Be₈Ag₁₆Si₈Te₃₁Se [P1]
functional: HSEsol
computed band gap: 1.71 eV

Ga₃MgAs₃Te [R3m]
functional: r2SCAN+rVV10
bulk modulus: 61 GPa

Ti₃AlN₄ (100) surface [Pm3̄m]
functional: r2SCAN+rVV10
surface formation energy: 1.68 J/m2

Hf₄C₃Sb [P6₃/mmc]
functional: r2SCAN+rVV10
volume per atom: 14.7 Å³/atom

IrMg₂CuO₆ [P1]
functional: r2SCAN meta-GGA
volume per atom: 10.3 Å³/atom

HfGaGe [Cmcm], (131) surface
functional: r2SCAN meta-GGA
surface formation energy: 1.40 J/m2

Na2Te2O7 [Imma]
functional: r2SCAN meta-GGA
elastic shear modulus: 81 GPa
tensile modulus: 196 GPa

CrP₂O₇ (001) surface [P2₁]
functional: r2SCAN+rVV10
VBM depth below vacuum: 8.92 eV